First-principles data

harmonic transition-state theory on r²SCAN+rVV10//rev-vdW-DF2 predicts that the dissociation of adsorbed SiH(CH3)3 into adsorbed Si(CH3)3 and H on F-precovered Mo(110) (10.7 F atoms per nm²) (A = 1.12 nm²) (remark: the same calculation in rev-vdW-DF2 missed its lab check on clean surfaces' barriers; the layer has a lower arrangement that the search missed; the layer rearranges into a higher form than its reference, and a lower one may exist; any barrier to entering the layer is left out; may be too fast, as any rise to the separated fragments isn't counted) has a log10 of the unblocked reaction probability per gas-surface encounter at 300 °C (no blocking by the layer) of 0.0.

HSE predicts that a fluorine atom occupying an oxygen lattice site adjacent to an yttrium atom occupying a titanium lattice site in anatase TiO2 (net charge +1, spin state S = 1/2, defect symmetry ~C2v) (remark: a lower, rearranged state exists) has a total fluorine spin population of 0.00 electrons, a total oxygen spin population of 1.05 electrons, a total titanium spin population of -0.05 electrons and a total yttrium spin population of 0.00 electrons.

RPBE//r²SCAN+rVV10 predicts that the reaction As4(g) → As4* (adsorption of a growth species) on clean InP (111)A substrate with the (2×2) surface structure (surface supercell of 1.80 nm²) (remark: not checked against measurements) has an adsorption energy E_ads (negative if bound) of 0.13 eV.

r²SCAN ΔSCF on r²SCAN+rVV10 geometries predicts that a C atom (in CH3; bonded to 3 H, and to O of the surface) of reacted AlMe2(OiPr) (split into C4H10AlO (on Cu and O) and CH3 (on O)) on clean (111)-oriented Cu2O surface (adsorption density 0.81 nm⁻²) (remark: not checked against measurements; another termination may be more stable; the surface is metastable, as it has a lower form; includes a rearrangement of the slab; other products may be lower) has an initial-state part of the C 1s shift (relative to C bonded to 3 H and Al in gaseous AlMe2(OiPr)) of 2.96 eV.

RPBE//r²SCAN+rVV10 gives the reaction Hf* + 4 F* + 4 HNMe2(g) → Hf vacancy + Hf(NMe2)4(g) + 4 HF(g) at a top Hf atom (originally bonded to 6 F; already out on the surface, 6.3 Å from its lattice site) on surface-fluorinated monoclinic HfO2(-111) (F coverage: 18.3 atoms/nm²) (restructured surface, 1.31 nm² supercell) (remark: r2SCAN+rVV10 missed its lab check on which materials etch; the surface has many rebuilt forms, and lower ones may exist; the surface is metastable, as it has a lower form) an overall reaction energy, normalized per atom removed of 6.12 eV.

HSE predicts that interstitial O near the SiO2/Si0.75Ge0.25(110) interface, with Si0.75Ge0.25 strained to match Si (z = 3.3 Å into a-SiO2 (z = 0 at interface 1), nearest bonded atoms 2 Si at q = 0 and 2 Si at q = -2) (remark: one site in one model) has an integrated spin density in charge state 0 of 0.00 μ_B, a shortest bond length of the O atom, to Si, charge state 0 of 1.562 angstrom and a net atomic charge on the O atom from IAO population analysis, charge state 0 of -0.89 e.

G0W0@ωB97X-D3(BJ)//ωB97X-D3(BJ) gives gaseous PtOBr2 (name: dibromooxoplatinum) (remark: not checked against measurements; a ground state's spin is unsure) a binding energy of occupied level 1 counted down from the HOMO, degenerate levels counted once of 10.0 eV, a binding energy of occupied level 2 counted down from the HOMO, degenerate levels counted once of 10.0 eV, a binding energy of occupied level 3 counted down from the HOMO, degenerate levels counted once of 10.2 eV, a binding energy of occupied level 4 counted down from the HOMO, degenerate levels counted once of 10.8 eV, a binding energy of occupied level 5 counted down from the HOMO, degenerate levels counted once of 11.0 eV and a binding energy of occupied level 6 counted down from the HOMO, degenerate levels counted once of 11.3 eV.

rev-vdW-DF2 on r²SCAN+rVV10 geometries gives one NH3 molecule in amorphous TiSi2O6 (at one cell's lowest site, centred 2.16 Å from the nearest atom of the undisturbed glass, closest contact N to Ti 2.27 Å) (remark: not checked against measurements; a learned potential made the glass; bonds of the glass change) an insertion energy (from the gas phase, negative when bound) of -1.01 eV.

HSE predicts that a silicon atom occupying a hafnium lattice site adjacent to a silicon atom occupying a hafnium lattice site in Hf1 O2 (space group Pca21) (charge +1, spin 1/2, about C1 symmetry, nucleus: O with 1 Si at 1.81 Å and 2 Hf at 2.32 to 2.65 Å, with the most spin) (remark: a lower, rearranged state exists; the electron may be partly the host's own) has an isotropic ¹⁷O HFCC of -50.8 MHz, a ¹⁷O dipolar hyperfine coupling T (A∥ = a_iso + 2T) of -115 MHz, an e²qQ/h for ¹⁷O of -10.5 MHz, a quadrupolar asymmetry parameter ηQ of 0.60, a ∫(ρ↑ − ρ↓) dV over the atom's Voronoi cell of 0.723 electrons and a site-projected net spin of s character (PAW sphere) of 0.012 electrons.

r²SCAN ΔSCF on r²SCAN+rVV10 geometries gives a B atom (in B2H6; bonded to 3 H, and to O of the surface) of reacted B2H6 (rearranged) on fluorinated hexagonal (wurtzite) ZnO(10-10) with a surface F density of 11.9 nm⁻² (adsorption density 0.75 nm⁻²) (remark: not checked against measurements; the surface is metastable, as it has a lower form; other products may be lower) a B 1s binding energy minus that of B bonded to 4 H and B in gaseous B2H6 of -0.14 eV, a B 1s chemical shift in the initial-state approximation, referenced to boron bonded to 4 H and one B in the free B2H6 molecule of 1.82 eV and a B 1s BE shift due to final-state effects (ref. B bound to 4 H and B in B2H6 vapour) of -1.96 eV.

r²SCAN + T-matrix and Boltzmann transport predicts that an iron atom occupying an aluminum lattice site in α-Al2O3 (1 × 10^20 defects per cm^3, each with charge +1 and 2 unpaired electrons, no scattering by free carriers, mean over crystal directions) (remark: this method missed its lab check on dopants that give free carriers; the defect's scattering is probably a little low; leaves out scattering by the defect's spin or reorientation; the change in the bonds probably reaches beyond the atoms calculated) has a lattice thermal conductivity at 300 K with defect scattering from force-constant changes only of 37.3 W/(m K).

ωB97X-D3(BJ) predicts that the transition state of the gas-phase protolysis TiBr4 + CH3C(O)OH → Ti(CH3C(O)O)Br3 + HBr (singlet path) has an imag. freq. (abs. value) of 30 cm^-1 and an overall charge on the first reactant's atoms by Hirshfeld (stockholder) partitioning of 0.00 e.

transition-state theory with Eckart tunneling on r²SCAN-D4//ωB97X-D3(BJ) predicts that the gas-phase protolysis YCp3 + CH3OH → Y(CH3O)Cp2 + CpH (remark: the same calculation in ωB97M-V missed its lab check on rates) has a log₁₀ of the second-order rate constant (cm³ molecule⁻¹ s⁻¹) in the infinite-pressure limit at 100 °C of -11.9, a log₁₀ of the second-order rate constant (cm³ molecule⁻¹ s⁻¹) in the infinite-pressure limit at 200 °C of -12.3, a log₁₀ of the second-order rate constant (cm³ molecule⁻¹ s⁻¹) in the infinite-pressure limit at 300 °C of -12.5 and a log₁₀ of the second-order rate constant (cm³ molecule⁻¹ s⁻¹) in the infinite-pressure limit at 400 °C of -12.7.

HISS gives a Si dangling bond (backed by three C) with added OH near the interface of SiO2 on the polar faces of 4H-SiC (model 3) (at a depth of 0.7 Å in 4H-SiC, measured from interface 1 between its Si face (0001) and SiO2) (remark: one site in one model; shallow levels aren't counted; a lower structure may be missing; its depth differs with its charge) a stable charge state across the 4H-SiC band gap of 0.00 e.

rev-vdW-DF2 gives an antiparallel bilayer of CdCl2 on ZrSe2 with AbC CbA stacking (registry given bottom first, anions in caps, strained to a shared lattice constant a) (remark: not checked against measurements) a potential step ΔV (upper minus lower vacuum) of 85.7 mV.

binary-encounter-Bethe (BEB) theory on G0W0 levels//ωB97X-D3(BJ) gives gaseous CrO2(NEtMe)2 (name: bis(ethylmethylamido)dioxochromium) (remark: not checked against measurements) an electron collisional ionisation rate coefficient in a Maxwellian plasma with kT_e = 2 eV of 7e-16 m³/s, an electron collisional ionisation rate coefficient in a Maxwellian plasma with kT_e = 3 eV of 5.4e-15 m³/s, an electron collisional ionisation rate coefficient in a Maxwellian plasma with kT_e = 5 eV of 3.5e-14 m³/s and an electron collisional ionisation rate coefficient in a Maxwellian plasma with kT_e = 10 eV of 1.9e-13 m³/s.

HSE06 on r²SCAN geometries gives an O atom (bonded to 1 In and 3 Zn; 3.87 Å from the defect) at an O vacancy (charge 0; the missing O was bonded to 1 In and 3 Zn; nearest metals In at 1.5 Å, Zn at 1.9 Å, Zn at 2.2 Å, Zn at 2.9 Å and Zn at 3.3 Å) in amorphous In-Zn mixed oxide with a molar In-to-Zn ratio of 1:1 (remark: such values missed their lab check; a learned potential made the glass; the sign means little, as η is near 1) a C_Q (e²qQ/h) of ¹⁷O of 3.05 MHz.

rev-vdW-DF2 predicts that the SiH3SiH2SiH2 adsorbate on a tetragonal WSi2(112) slab with Si termination and a pre-existing Si adlayer of 9.6 atoms/nm² (A = 1.24 nm²) (remark: the surface itself rearranges) has a shortest adsorbate-surface Si-Si bond length of 2.36 angstrom, a longest Si–H bond in the adsorbed species of 1.51 angstrom and a d(Si–Si) in the adsorbate of 2.36 angstrom.

PBEsol ΔSCF on r²SCAN+rVV10 geometries predicts that a C atom (in C5H13O2Si; bonded to 3 H and O; one of 2 alike) of reacted Si(nPr)(OMe)3 (split into C5H13O2Si (on W) and CH3O (on W)) on clean W(110) surface (adsorption density 0.67 nm⁻²) (remark: not checked against measurements; other products may be lower) has a core-level C 1s binding-energy shift (relative to C bonded to 3 H and O in gaseous Si(nPr)(OMe)3, a mean over 3 such atoms, after adding the adsorbate-free surface's work function) of -0.93 eV.

RPBE//r²SCAN+rVV10 predicts that the reaction Pt(MeCp)Me3 → Pt(MeCp)Me2* + Me* (dissociative adsorption) on clean Rh(111) (surface supercell of 0.99 nm²) (remark: r2SCAN+rVV10 missed its lab check on barriers; a barrierless path may exist; a lower path may exist; its electronic state is in doubt; r2SCAN+rVV10's magnetism here may be an artefact) has an activation energy with respect to the adsorbed reactant of 0.74 eV, a relative energy of the transition state (zero = separated reactants) of 1.34 eV, an Ea,rev of 0.22 eV and an overall reaction barrier, maximum energy rise from any state to a subsequent state of 1.34 eV.

HSE predicts that a germanium atom occupying an yttrium lattice site in cubic Y2O3 (space group Ia-3) (Y sublattice position coordinated by 6 O atoms, mean separation 2.28 Å, total spin magnetization 0 μB (charge state -1), 1 μB (charge state -2), metastable state of the -1 defect) (remark: one vibration describes it poorly; such barriers missed their lab check, and real ones can be far lower) has a classical thermal barrier for electron capture from the 1D configuration-coordinate model, starting charge state -1 of 0.16 eV.

HSE predicts that an aluminum atom occupying a silicon lattice site adjacent to a phosphorus atom occupying a silicon lattice site in sinoite (Si2N2O) (charge -1, spin 1/2, about C1 symmetry, nucleus: Si with 1 O at 1.62 Å and 3 N at 1.71 to 1.73 Å, 2.98 Å from the atom with the most spin) (remark: this charge is never the stable one; the isotropic part lacks core polarization) has a Si-29 contact hyperfine constant of -16.9 MHz and a ²⁹Si dipolar hyperfine coupling T (A∥ = a_iso + 2T) of -1.28 MHz.

HSE gives a cerium atom occupying a germanium lattice site in hexagonal GeO2 (remark: a charge may not be stable; not checked against measurements) a ZPL energy for electron capture by the +1 charge state of 4.59 eV, a Franck–Condon shift for electron capture at charge +1 of 2.12 eV, a mean energy of the phonons coupled to electron capture by a center of charge +1 of 44 meV, a classical barrier for nonradiative electron capture in the +1 charge state of 0.72 eV, a PL band maximum ħω_max for radiative capture of a CBM electron in charge state +1 of 2.47 eV and a FWHM at 300 K of the luminescence from electron capture by a centre of charge +1 of 0.87 eV.

HSE06 ΔSCF on r²SCAN geometries gives an O atom (neighbours Zn at 1.92 Å (which has 4 O), Zn at 1.92 Å (3 O), Zn at 1.99 Å (4 O), Zn at 2.08 Å (4 O)) in amorphous Ga-Zn oxide (Ga:Zn = 1:5) (defect-free, quenched sample 5) (remark: not checked against measurements; a learned potential made the glass) an EB(O 1s) − ⟨EB(O 1s, defect-free film)⟩ of -0.51 eV.